Simulation summary

When Ba on Hf's site next to interstitial Li in monoclinic HfO2 (P21/c) (charge 0, spin 1/2, about C1 symmetry, nucleus: O with 3 Hf at 2.04 to 2.12 Å, 2.63 Å from the atom with the most spin) is calculated with r2SCAN on HSE06 geometries (remark: this charge is never the stable one), the ¹⁷O C_Q is -0.56 MHz and the integrated spin magnetization in the atom's Voronoi volume is 0.031 electrons.